First-principles data

Q: What does DFT (PBEsol) give for the (11-20) facet of PbCdTe2 in R-3m (4.4 Å film)?
A: The CBM depth below vacuum is 3.9 eV.

Task: estimate the HSE06@PBE result for an isolated sheet of ordered GaSe0.5S0.5 (remark: doubtful).
Answer: CBM depth below vacuum 3.3 eV

Q: What does MS2 give for a sheet of β-GaSe in P63/mmc (1 layer)?
A: The CBM depth below vacuum is 3.6 eV.
Experiment gives GaSe (phase not stated) an electron affinity of 3.35 eV.

Q: What does DFT (LDA) give for the (010) facet of Al5InP3As3 in Cm (12.0 Å film)?
A: The CBM depth below vacuum is 4.4 eV.

Q: What does HSE06@PBE give for the (001) surface of scheelite-type PbWO4 in I41/a (9.2 Å film)?
A: The CBM depth below vacuum is 3.5 eV.

Q: What does vdW-DF2 give for the (11-20) facet of CsNiCl3 in P63/mmc (14.2 Å film)?
A: The CBM depth below vacuum is 4.7 eV.

Task: estimate the HSE06@PBE result for the (001) facet of YNbO4 in P2/c (5.3 Å film).
Answer: CBM depth below vacuum 2.5 eV

Task: estimate the DFT (PBEsol) result for the (010) facet of Ga2GeSiO7 in Cm (8.2 Å film).
Answer: CBM depth below vacuum 4.9 eV